DFT results

* ZrSeHI in No. 160: PET-MAD-S 1.6+D3(BJ) (machine-learned potential) bulk modulus K 38 GPa
* Fe2Te in P-3m1: r²SCAN+rVV10 (remark: doubtful) bulk modulus K 41 GPa
* Sc4TeS3Se in No. 2: MACE-MPA-0 (machine-learned potential) bulk modulus K 59 GPa
* RbNa2ReO4 in I-4: MACE-MPA-0 (machine-learned potential) bulk modulus K 37 GPa
* Hf4S3Se4Te in No. 156: rVV10 bulk modulus K 36 GPa
* NbCo5 in Cmmm: MACE-MPA-0 (machine-learned potential) bulk modulus K 205 GPa
* InCuNi2 in No. 139: PBEsol bulk modulus K 165 GPa
* VTi3Hf3N7 in No. 160: PET-OMat-S (machine-learned potential) bulk modulus K 255 GPa
* Cd4ZnS4Se in R3m: PBEsol bulk modulus K 62 GPa
* Cu3PtCo3 in No. 160: MACE-MPA-0 (machine-learned potential) bulk modulus K 165 GPa
* AlGaSc2O6 in No. 148: SevenNet-0 (machine-learned potential) bulk modulus K 161 GPa
* Co2Rh3Ru in No. 156: MACE-MPA-0 (machine-learned potential) bulk modulus K 252 GPa